Computed values

initially clean Rh(111) after adsorption of 1.3 S atoms per nm², 0.75 nm² supercell
functional: r²SCAN+rVV10
remark: r2SCAN+rVV10's magnetism here may be an artefact
number of broken back bonds per cell: 0

I adsorbed on clean Ge(100)-p(2×2) with tilted dimers, 4.7 atoms/nm², 1.28 nm² supercell
functional: r²SCAN+rVV10
number of broken back bonds per cell: 0

initially clean m-HfO2(-111) with an adsorbed HCl density of 5.3 × 10¹⁴ cm⁻², 1.31 nm² supercell
functional: r²SCAN+rVV10
remark: a rebuilt layer, which a real surface needn't reach
number of broken back bonds per cell: 6